DFT results

C6H9N3S2 (P21), -1.2% biaxial strain in the (001) plane
functional: rVV10
remark: doubtful
hole effective mass mh* harmonically averaged over directions: 3.595 m₀

Zr3Si5C8 (P3m1)
functional: DFT-LDA
hole effective mass mh* harmonically averaged over directions: 0.335 m₀

ilmenite-type MgGeO3, under uniaxial strain of -0.5% in the [0001] direction
functional: r2SCAN+rVV10
hole effective mass mh* harmonically averaged over directions: 2.001 m₀

tetragonal WO3 (P4/ncc, #130), under uniaxial strain of +0.75% in the [001] direction
functional: r²SCAN
remark: doubtful
hole effective mass mh* harmonically averaged over directions: 1.791 m₀

MgZnO2 (Cm)
functional: GGA-PBEsol
remark: doubtful
hole effective mass mh* harmonically averaged over directions: 0.891 m₀

ordered Mg0.2Hg0.4Zn0.4Te (C2221, #20)
functional: r²SCAN
hole effective mass mh* harmonically averaged over directions: 0.191 m₀
energy difference ΔE with respect to the I-4m2 ordered configuration: -0.277 meV atom⁻¹

Bi3InS2Te4 (R3m)
functional: r2SCAN+D3(BJ)
hole effective mass mh* harmonically averaged over directions: 0.339 m₀

Mg2Zn3S5 (Imm2)
functional: r²SCAN
hole effective mass mh* harmonically averaged over directions: 0.533 m₀

C10H7F2N3O (P-1), at 0.5 GPa
functional: PBEsol+D3
remark: doubtful
hole effective mass mh* harmonically averaged over directions: 3.422 m₀

ordered MoTe1.75Se0.25 (Cm, #8), -1.2% (100) biaxial strain
functional: rev-vdW-DF2
remark: doubtful
hole effective mass mh* harmonically averaged over directions: 0.807 m₀

ordered Mg0.4Zn0.6S0.2Se0.8 (R3m, #160), +1.5% (10-10) biaxial strain
functional: r²SCAN
hole effective mass mh* harmonically averaged over directions: 0.430 m₀
E(ε) − E(0): 3.259 meV atom⁻¹
mean in-plane stress σ∥ (positive = tensile): 1.534 GPa

Ga4B3P7 (Imm2, #44)
functional: r²SCAN
hole effective mass mh* harmonically averaged over directions: 0.253 m₀